Calculated properties

Within HSE06@PBE, In$_{\mathrm{Al}}$ in AlGaPAs (R3m) (sublattice concentration 1/7) is found to have a calculated largest energy gap near the Fermi level of 1.821 eV and a calculated energy separation between the highest filled and lowest empty states of 1.821 eV. Within AM05, ZrPdSn (F-43m) is found to have a calculated largest energy gap near the Fermi level of 0.488 eV and a calculated energy separation between the highest filled and lowest empty states of 0.488 eV. Within DFT-LDA, In$_{\mathrm{Si}}$ in willemite-II Si$_3$N$_4$ (sublattice concentration 1/12) is found to have a calculated largest energy gap near the Fermi level of 3.598 eV and a calculated energy separation between the highest filled and lowest empty states of 0.000 eV. In experiments on undoped Si3N4 (amorphous), the band gap is 5.0 eV (approximate value). Within r2SCAN+rVV10, 1T-HfS$_2$ (P$\bar{3}$m1) (biaxially strained by +3% in the (0001) plane) is found to have a calculated largest energy gap near the Fermi level of 1.320 eV and a calculated energy separation between the highest filled and lowest empty states of 1.320 eV. As measured, HfS2 (P-3m1) has a band gap of 1.96 eV (n-type). Within HSE06 hybrid DFT, ordered In$_{0.2}$Al$_{0.8}$P (Cm) is found to have a calculated largest energy gap near the Fermi level of 1.836 eV and a calculated energy separation between the highest filled and lowest empty states of 1.836 eV. A 2D sheet of BiSb$_3$Se$_6$ was studied in HSE06 hybrid DFT, where its calculated largest energy gap near the Fermi level equals 1.081 eV and its calculated energy separation between the highest filled and lowest empty states equals 1.081 eV. Ge$_4$SnSiN$_8$ (P1) was studied in HSE06@PBE, where its calculated largest energy gap near the Fermi level equals 2.711 eV and its calculated energy separation between the highest filled and lowest empty states equals 2.711 eV. Within HSE06 hybrid DFT, SnGe$_2$Sb$_6$S$_3$Te$_9$ (Cm) is found to have a calculated largest energy gap near the Fermi level of 0.202 eV and a calculated energy separation between the highest filled and lowest empty states of 0.202 eV. ordered Ga$_{0.5}$Al$_{0.5}$N (Cm) was studied in HSE06@PBE, where its calculated largest energy gap near the Fermi level equals 4.249 eV and its calculated energy separation between the highest filled and lowest empty states equals 4.249 eV. SiO$_2$ (P3$_1$21) was studied in PBE+D3(BJ), where its calculated largest energy gap near the Fermi level equals 7.124 eV and its calculated energy separation between the highest filled and lowest empty states equals 7.124 eV. Measurements on it find a band gap of 8.9 eV (hexagonal, direct). In$_{\mathrm{Cd}}$ in zinc-blende CdS (sublattice concentration 1/16) was studied in PBEsol+D3, where its calculated largest energy gap near the Fermi level equals 1.067 eV and its calculated energy separation between the highest filled and lowest empty states equals 0.000 eV. Measurements on undoped CdS (sphalerite, F-43m) find a band gap of 2.42 eV (298 K). N substituting for O in CsO (Immm) (1 in 16) was studied in HSE06@PBE, where its calculated largest energy gap near the Fermi level equals 2.008 eV, its calculated energy separation between the highest filled and lowest empty states equals 2.008 eV, its total spin magnetic moment of the cell equals 1 μ_B and its largest single-site spin moment (m$_{max}$) equals 0.238 μ_B.